Simulation summary

Crystal	Symmetry	System	Method	Distance from the Bi atom to its nearest neighbour, As (charge +2) [Å]	Displacement of the Bi atom from the lattice site (charge +2) [Å]	Distance from the Bi atom to its nearest neighbour, As (charge +1) [Å]	Displacement of the Bi atom from the lattice site (charge +1) [Å]	Distance from the Bi atom to its nearest neighbour, As (charge 0) [Å]	Displacement of the Bi atom from the lattice site (charge 0) [Å]
cubic BAs	-	B-site Bi	hybrid DFT (HSE06)	2.48	0.09	2.51	0.19	2.53	0.44
cubic Al₈SbAs₇	No. 216	Al-site Bi, ordered alloy, 16e, As×4 at 2.48 Å on average	DD-RSH-CAM	2.69	0.06	2.75	0.01	2.78	0.14